{"compound": "MgO", "space_group": "Fm-3m", "system": "Ge on Mg's site, charge +2, atom: Mg with 6 O at 2.05 to 2.33 Å, 4.3 Å from the defect", "method": "PBEsol ΔSCF on r2SCAN geometries", "remark": "such values missed their lab check, which had only other elements; the frozen core may make Mg's shifts 10 to 20% too large", "change in magnesium 2p binding energy from its perfect-crystal value [eV]": 0.81}